PBEsol on r2SCAN+rVV10 geometries predicts that a slab model of the monoclinic HfO2 (-111) surface (P21/c, free-standing, 6 cation layers) (bare, doped with 1 Ce for Hf per 44 Å² cell, dopants in the second cation layer) (remark: not checked against measurements) has a solution energy (taking up fluorite CeO2 and giving off monoclinic HfO2) of 0.891 eV per Ce and a Δ(E_vac,near − E_vac,far) on doping (faces near to and far from the dopants) of 0.00 eV.